{"formula": "elementary step CHCCHCHCC* → CHCCH* + CHCC* on Si-terminated IrSi(011) (b < a < c setting)", "xc": "optB88-vdW//rev-vdW-DF2", "remark": "the same calculation in rev-vdW-DF2 missed its lab check", "energy barrier for the surface reaction from the adsorbed initial state [eV]": 1.90}